Relaxed structures from a DFT study of these cases:
- solid Lu(bipy)(C6H9O2)3 (C6H9O2 has SMILES CCC(=O)C=C(C)[O-]); molecular crystal, hypothetical packing copied from the Er analogue
- gaseous Lu(bipy)(C6H9O2)3 (C6H9O2 has SMILES CCC(=O)C=C(C)[O-]); hypothetical packing copied from the Er analogue

They can include metastable forms, forms that only their symmetry keeps from distorting, and reference structures, such as a clean host or a free molecule. Many lattices were held, and may come from another functional.

The crystal (LuC28H35N2O6), relaxed in rev-vdW-DF2 with the lattice free:
{"group": "P2_1/c", "cell": {"a": 9.214, "b": 22.787, "c": 15.575, "beta": 124.79}, "sites": [["C", "4e", 0.0003, 0.6527, 0.1215], ["C", "4e", 0.0459, 0.7284, 0.8655], ["C", "4e", 0.0832, 0.1187, 0.8482], ["C", "4e", 0.0849, 0.216, 0.0349], ["C", "4e", 0.1182, 0.2114, 0.6574], ["C", "4e", 0.1393, 0.7284, 0.4416], ["C", "4e", 0.1502, 0.1823, 0.9823], ["C", "4e", 0.1832, 0.0452, 0.2591], ["C", "4e", 0.1853, 0.2399, 0.6081], ["C", "4e", 0.1855, 0.6614, 0.2224], ["C", "4e", 0.1923, 0.0523, 0.1651], ["C", "4e", 0.2034, 0.0491, 0.6043], ["C", "4e", 0.225, 0.5049, 0.6284], ["C", "4e", 0.2502, 0.5064, 0.1714], ["C", "4e", 0.256, 0.1201, 0.8758], ["C", "4e", 0.2592, 0.5016, 0.5511], ["C", "4e", 0.2807, 0.7092, 0.2055], ["C", "4e", 0.2875, 0.5508, 0.5086], ["C", "4e", 0.3019, 0.5427, 0.4177], ["C", "4e", 0.328, 0.184, 0.0173], ["C", "4e", 0.3284, 0.5896, 0.959], ["C", "4e", 0.3705, 0.0823, 0.638], ["C", "4e", 0.3812, 0.153, 0.9629], ["C", "4e", 0.3982, 0.2091, 0.3767], ["C", "4e", 0.3996, 0.6028, 0.8943], ["C", "4e", 0.4004, 0.6926, 0.1809], ["C", "4e", 0.4418, 0.0761, 0.5791], ["C", "4e", 0.4858, 0.7328, 0.1551], ["H", "4e", 0.0086, 0.6429, 0.0552], ["H", "4e", 0.0195, 0.5928, 0.7179], ["H", "4e", 0.0686, 0.0717, 0.0981], ["H", "4e", 0.0702, 0.1164, 0.3709], ["H", "4e", 0.075, 0.0155, 0.2411], ["H", "4e", 0.0795, 0.1928, 0.3976], ["H", "4e", 0.103, 0.7087, 0.827], ["H", "4e", 0.119, 0.0782, 0.615], ["H", "4e", 0.1293, 0.0372, 0.5209], ["H", "4e", 0.1306, 0.5276, 0.1568], ["H", "4e", 0.1604, 0.088, 0.2823], ["H", "4e", 0.1745, 0.6747, 0.2866], ["H", "4e", 0.1974, 0.1771, 0.7144], ["H", "4e", 0.2075, 0.5723, 0.354], ["H", "4e", 0.2098, 0.5616, 0.9121], ["H", "4e", 0.254, 0.0416, 0.019], ["H", "4e", 0.2614, 0.6203, 0.2447], ["H", "4e", 0.27, 0.7144, 0.4644], ["H", "4e", 0.2745, 0.0027, 0.889], ["H", "4e", 0.2782, 0.2359, 0.3429], ["H", "4e", 0.2858, 0.6303, 0.9767], ["H", "4e", 0.2938, 0.0965, 0.8303], ["H", "4e", 0.2977, 0.0836, 0.1823], ["H", "4e", 0.3067, 0.0263, 0.326], ["H", "4e", 0.314, 0.227, 0.6264], ["H", "4e", 0.3193, 0.5385, 0.1537], ["H", "4e", 0.3383, 0.0044, 0.7552], ["H", "4e", 0.3617, 0.163, 0.3536], ["H", "4e", 0.3699, 0.0491, 0.5087], ["H", "4e", 0.4237, 0.2096, 0.0864], ["H", "4e", 0.4244, 0.5663, 0.032], ["H", "4e", 0.4261, 0.6459, 0.1804], ["H", "4e", 0.4349, 0.5547, 0.4396], ["H", "4e", 0.4702, 0.2117, 0.4627], ["H", "4e", 0.4827, 0.6537, 0.5142], ["Lu", "4e", 0.2865, 0.6487, 0.6646], ["N", "4e", 0.0302, 0.149, 0.8997], ["N", "4e", 0.0787, 0.702, 0.4923], ["O", "4e", 0.217, 0.5528, 0.6679], ["O", "4e", 0.2403, 0.7379, 0.7103], ["O", "4e", 0.2998, 0.6038, 0.5408], ["O", "4e", 0.3073, 0.6373, 0.8166], ["O", "4e", 0.4406, 0.1122, 0.7225], ["O", "4e", 0.4677, 0.7114, 0.6539]]}

A free molecule (28 C, 35 H, 1 Lu, 2 N and 6 O atoms), relaxed in rev-vdW-DF2:
72
pbc="F F F"
H -0.453 5.696 -2.627
H -5.824 1.614 -0.796
H 1.823 4.845 -1.95
H -5.195 -0.567 0.303
H -2.452 4.321 -2.1
H -4.018 3.17 -1.488
H 1.84 0.551 -4.592
H 0.609 -4.664 1.295
H 1.122 0.709 4.54
H 1.962 2.615 -0.787
H -2.752 -1.069 0.636
H 4.239 1.498 -2.255
H 4.071 0.807 -3.905
H 4.473 -0.237 -2.501
H -2.617 -3.875 0.476
H -1.917 -4.304 -1.094
H -1.463 -5.24 0.371
H 3.738 1.733 2.54
H 2.931 2.128 4.094
H 2.69 3.158 2.644
H -2.595 0.513 -3.484
H -2.749 0.733 -5.25
H -1.82 1.907 -4.282
H 3.463 -1.388 2.695
H 4.205 -2.775 3.547
H 2.496 -2.349 3.832
H -1.614 -2.542 3.109
H -1.884 -2.719 4.868
H -0.231 -2.763 4.198
H -1.078 -1.057 -4.729
H -0.259 0.318 -5.5
H 2.67 -4.346 2.27
H 3.69 -3.386 1.178
H -0.699 -0.503 5.247
H -2.125 -0.321 4.199
O 2.138 0.201 -1.297
O -0.768 -2.078 -0.282
O 1.442 1.26 1.277
O -0.409 -0.179 -2.255
O 1.715 -1.571 0.796
O -0.687 -0.351 1.962
C -0.34 4.737 -2.117
C -4.778 1.35 -0.629
C 0.919 4.27 -1.748
C -4.435 0.144 -0.022
C -1.46 3.965 -1.823
C -3.766 2.22 -1.019
C 1.487 0.372 -3.576
C 0.558 -3.639 0.927
C 0.861 0.606 3.487
C 1.006 3.033 -1.111
C -3.084 -0.142 0.168
C -1.292 2.734 -1.175
C -2.429 1.86 -0.799
C 2.426 0.385 -2.528
C -0.584 -3.245 0.21
C 1.647 1.286 2.537
C 0.123 0.069 -3.387
C 1.654 -2.787 1.171
C -0.281 -0.146 3.155
N -0.067 2.278 -0.841
N -2.105 0.688 -0.213
C 3.885 0.632 -2.837
C -1.7 -4.241 -0.016
C 2.817 2.124 3.002
C -2.067 0.838 -4.393
C 3.286 -2.407 3.067
C -1.22 -2.288 4.103
C -0.799 0.004 -4.593
C 2.866 -3.323 1.913
C -1.115 -0.766 4.262
Lu 0.275 -0.105 -0.078

A free molecule (28 C, 35 H, 1 Lu, 2 N and 6 O atoms), relaxed in rev-vdW-DF2:
72
pbc="F F F"
H -5.06 -1.035 -3.596
H -2.817 5.223 -1.434
H -3.549 -2.973 -3.03
H -0.68 5.198 -0.093
H -4.421 1.243 -2.843
H -3.728 3.072 -2.273
H -3.719 -2.605 2.013
H 3.463 0.495 3.391
H 3.787 -0.527 -2.8
H -1.462 -2.505 -1.699
H 0.422 2.979 0.346
H -1.648 -4.743 0.215
H -2.742 -4.707 1.639
H -0.958 -4.676 1.84
H 1.638 3.348 2.863
H 0.682 2.489 4.08
H 2.476 2.467 4.178
H 3.153 -2.624 -3.626
H 1.378 -2.807 -3.818
H 2.191 -3.563 -2.437
H -3.791 1.883 1.122
H -5.426 1.706 1.817
H -4.953 0.745 0.391
H 3.693 -2.746 0.151
H 5.265 -3.048 0.949
H 4.905 -1.452 0.239
H 3.469 2.545 0.454
H 4.996 3.098 -0.293
H 4.81 1.405 0.237
H -3.734 0.5 3.218
H -4.861 -0.67 2.499
H 4.632 -1.39 2.767
H 3.47 -2.727 2.659
H 4.546 1.58 -2.28
H 3.243 2.769 -2.051
O -0.698 -2.308 0.654
O 0.583 1.102 1.84
O 0.815 -1.436 -1.619
O -1.915 0.081 1.252
O 1.825 -1.233 1.073
O 1.675 1.043 -0.771
C -4.142 -0.884 -3.024
C -2.299 4.286 -1.218
C -3.312 -1.957 -2.711
C -1.12 4.277 -0.477
C -3.784 0.392 -2.6
C -2.811 3.08 -1.686
C -2.857 -2.068 1.617
C 2.653 0.296 2.689
C 2.878 -0.413 -2.21
C -2.159 -1.709 -1.968
C -0.501 3.052 -0.23
C -2.606 0.564 -1.86
C -2.134 1.888 -1.392
C -1.759 -2.816 1.15
C 1.595 1.217 2.616
C 1.926 -1.45 -2.249
C -2.866 -0.66 1.665
C 2.707 -0.888 1.925
C 2.689 0.79 -1.506
N -1.818 -0.485 -1.544
N -0.995 1.888 -0.669
C -1.8 -4.326 1.223
C 1.615 2.446 3.497
C 2.196 -2.676 -3.091
C -4.592 1.164 1.345
C 4.472 -2.303 0.787
C 4.288 2.259 -0.222
C -4.067 0.056 2.262
C 3.868 -1.848 2.119
C 3.734 1.886 -1.602
Lu 0.05 -0.252 0.138
